SrPt3P in P4/nmm, (001) surface, ending in Pt over 2 Sr / r2SCAN / E_vac − EF 3.60 eV